Compound; Symmetry; Method; Calculated smallest direct gap [eV]; ρ_calc [g/cm3]; Energy relative to competing phases [meV atom⁻¹]; experiment
barium gallium selenide (BaGa2Se4); P1; HSE; 3.14; 4.74; 55; BaGa2Se4 (SrAl2Se4 type, Cccm): density = 4.78 g/cm³ (directly measured density)